Nb5Si3 (space group P63/mcm), Co substituting for Si, 1 in 12 by hybrid DFT (HSE06) => density of states within about 0.4 eV of the Fermi level 0.480 states/eV per atom
Co-Al compound Co2Al5 (space group P63/mmc), substitutional Cu impurity at the Al site (next to 6 Al and 6 Co), 1/20 substitution by DFT (PBEsol) => density of states within about 0.4 eV of the Fermi level 0.390 states/eV per atom
Lu-Pd-Au compound LuPdAu3 (space group Cm) by hybrid DFT (HSE06) => density of states within about 0.4 eV of the Fermi level 0.309 states/eV per atom
Y-Ga-Al compound Y6Ga2Al (space group P-62m), neutral Y monovacancy (12-fold site), 27-atom host supercell by hybrid DFT (HSE06) => density of states within about 0.4 eV of the Fermi level 0.933 states/eV per atom
Co2AlSi2 (cobalt aluminum silicide) (space group P-3m1), substitutional Sb impurity at the Al site, 1/6 substitution by r²SCAN+rVV10 => density of states within about 0.4 eV of the Fermi level 0.258 states/eV per atom
Pt7Sb (platinum antimonide) (space group Fm-3m), neutral Pt monovacancy (next to 10 Pt and 2 Sb), 32-atom host supercell by rev-vdW-DF2 => density of states within about 0.4 eV of the Fermi level 0.974 states/eV per atom
SrRhGa6 (space group P4/mmm) by hybrid DFT (HSE06) => density of states within about 0.4 eV of the Fermi level 0.275 states/eV per atom
UCoAs2 (uranium cobalt arsenide) (space group P4/nmm), substitutional La impurity at the U site, 1/8 substitution by hybrid DFT (HSE06) => density of states within about 0.4 eV of the Fermi level 0.359 states/eV per atom, spin polarisation near the Fermi level -11.83 %, net spin moment of the cell 21.52 μB, largest spin moment on one atom 1.798 μB
Zr-Pd-Au-Zn compound Zr3PdAu2Zn3 (space group P-62m), neutral H interstitial, 27-atom host supercell by DFT (PBEsol) => density of states within about 0.4 eV of the Fermi level 0.638 states/eV per atom
Ti2GaC MAX phase (space group P63/mmc), substitutional Cu impurity at the Ti site, 1/16 substitution by hybrid DFT (HSE06) => density of states within about 0.4 eV of the Fermi level 0.368 states/eV per atom
V7Ge (space group Pm-3), Si substituting for Ge, 1 in 4 by r²SCAN+SOC => density of states within about 0.4 eV of the Fermi level 0.983 states/eV per atom
FePd7 (space group Fmmm), Pt substituting for Pd (next to 12 Pd), 1 in 28 by DFT (PBEsol) => density of states within about 0.4 eV of the Fermi level 1.127 states/eV per atom, spin polarisation near the Fermi level -17.33 %, net spin moment of the cell 21.31 μB, largest spin moment on one atom 3.343 μB
Pt2Zn3Sn2 (space group P63/mmc) by rMS-RPBEl => density of states within about 0.4 eV of the Fermi level 0.269 states/eV per atom
Ca-Mg-Cu-Sn compound Ca2MgCu3Sn4 (space group C222), substitutional Ni impurity at the Cu site (8-fold site), 1/9 substitution by rMS-RPBEl => density of states within about 0.4 eV of the Fermi level 0.370 states/eV per atom
Sr-Ir-Zn compound SrIr5Zn7 (space group C2), neutral Ir-on-Zn antisite defect (next to 4 Ir and 6 Zn), 26-atom host supercell by DFT (r2SCAN) => density of states within about 0.4 eV of the Fermi level 0.680 states/eV per atom
TaMo8 (space group I4/mmm), W substituting for Mo (next to 6 Mo and 2 Ta), 1 in 24 by HISS => density of states within about 0.4 eV of the Fermi level 0.397 states/eV per atom